Calculated properties

Zn3SiAl (space group P63mc) by PBEsol (remark: doubtful: the k-mesh, or the interpolation on it, may be too coarse) => density of states within about 0.2 eV of the Fermi level 0.256 states/eV per atom
Y₂N (space group No. 166) by HSE06 => density of states within about 0.2 eV of the Fermi level 0.657 states/eV per atom
CoPdHfSi₂ (space group No. 119) by r²SCAN => density of states within about 0.2 eV of the Fermi level 0.574 states/eV per atom, Drude plasma energy (mean over directions) 4.534 eV, Drude plasma energy (in the basal plane) 3.348 eV, Drude plasma energy (along c) 6.265 eV, resistivity times mean free path, ρλ (mean over directions) 13.13 10⁻¹⁶ Ω m², resistivity times mean free path, ρλ (in the basal plane) 21.23 10⁻¹⁶ Ω m²
Ga₅Zr₃ (space group No. 47) by HSE06 => density of states within about 0.2 eV of the Fermi level 0.400 states/eV per atom, shear modulus (Hill average) 71.87 GPa, Young's modulus (Hill average) 176.5 GPa, Poisson's ratio (Hill average) 0.228, longitudinal speed of sound in a polycrystal 5.337 km/s, transverse speed of sound in a polycrystal 3.169 km/s